First-principles data

Zn0.5In0.36W0.14Ox glass
functional: r²SCAN+rVV10
remark: a learned potential made the glass
gravimetric density: 6.358 g cm⁻³
Young modulus: 87.6 GPa
mean number of nearest neighbours around a cation: 4.87
mean bond length: 2.037 Å
formation energy: -1.79 eV atom⁻¹

Ge–As–Se–S glass (19 at.% Ge, 20 at.% As, 40.9 at.% Se and 20.1 at.% S)
functional: r²SCAN+D3
remark: a learned potential made the glass
formation energy: -0.141 eV atom⁻¹

Si0.39Ca0.35B0.26Ox glass
functional: r2SCAN
remark: a learned potential made the glass
static relative permittivity: 6.84

Al0.39Zr0.37Hf0.24Ox glass
functional: r²SCAN+rVV10
remark: a learned potential made the glass
gravimetric density: 5.869 g cm⁻³
Young modulus: 145 GPa
mean number of nearest neighbours around a cation: 5.79
mean bond length: 2.030 Å
formation energy: -3.52 eV atom⁻¹

amorphous Si40Al31Hf29 oxynitride with 50% N
functional: r²SCAN+rVV10
remark: a learned potential made the glass
gravimetric density: 5.218 g cm⁻³
Young modulus: 163 GPa
mean number of nearest neighbours around a cation: 4.58
mean bond length: 1.901 Å
formation energy: -2.24 eV atom⁻¹

Zn0.46In0.33Si0.21Ox glass
functional: r²SCAN with HSE06's shift
remark: a learned potential made the glass
index of refraction at 633 nm: 1.927

non-crystalline Ni–Ti–Zr–Co (50 at.% Ni, 21 at.% Ti, 21 at.% Zr and 8 at.% Co)
functional: r2SCAN
remark: a learned potential made the glass
gravimetric density: 7.433 g cm⁻³
mean coordination: 12.2
mean bond length: 2.718 Å
formation energy: -0.291 eV atom⁻¹

In0.53Zn0.37Ge0.1Ox glass
functional: r²SCAN with HSE06's shift
remark: a learned potential made the glass
index of refraction at 633 nm: 2.079

AlMgSrOx glass (Al:Mg:Sr = 80:14:6)
functional: r2SCAN
remark: a learned potential made the glass
static relative permittivity: 9.34

Ge–Te–Se glass (32 at.% Ge, 29 at.% Te and 39 at.% Se)
functional: r2SCAN
remark: a learned potential made the glass
static relative permittivity: 13.8

Ge–Te–Se glass (35 at.% Ge, 29 at.% Te and 36 at.% Se)
functional: r²SCAN+rVV10
remark: a learned potential made the glass
gravimetric density: 4.840 g cm⁻³
Young modulus: 20.0 GPa
mean coordination: 2.71
mean bond length: 2.509 Å
formation energy: -0.0835 eV atom⁻¹

In–Ge–Te–S glass (16 at.% In, 18 at.% Ge, 35 at.% Te and 31 at.% S)
functional: r2SCAN
remark: a learned potential made the glass
static relative permittivity: 20.2